{"formula": "clean (0001) facet of Ru", "case": "reaction Ru(tmm)(CO)3 → Ru(tmm)(CO)2* + CO* (Ru(tmm)(CO)3 = tricarbonyl(trimethylenemethane)ruthenium) at a full inhibitor layer of benzoic acid (bound by PhCOOH → C7H5O2* + ½ H2; 1.9 per nm²), at a gas pressure of 10 Pa, in a 1.57 nm² simulation cell", "xc": "transition-state theory on r2SCAN+rVV10", "remark": "not checked against measurements; from a constrained structure, not a true saddle; the inhibitors move aside, over an unknown barrier; the top is only an upper limit; the top may be a constrained point on the way into the layer; with estimated vibrations", "lg(A/s⁻¹) for the forward reaction of the adsorbed reactant, T = 250 °C": 12.8, "log10 k_fwd (k_fwd in s⁻¹, adsorbed reactant) at 250 °C": -2.9, "log10 of the back-reaction rate constant in s⁻¹ at 250 °C": -5.7, "log10 of the reactive sticking probability at 250 °C": -15.2}
{"formula": "bare W(110)", "case": "reaction AlMe3 → C3H8Al* + H* (by C-H scission; AlMe3 = trimethylaluminium) at a full inhibitor layer of butanethiol (bound by BuSH → C4H9S* + ½ H2; 6.1 per nm²), 1.48 nm² cell, gas at 10 Pa", "xc": "transition-state theory on r2SCAN+rVV10", "remark": "not checked against measurements; a higher saddle may lie on the way; the inhibitors move aside, over an unknown barrier; with estimated vibrations", "lg(A/s⁻¹) for the forward reaction of the adsorbed reactant, T = 250 °C": 9.7}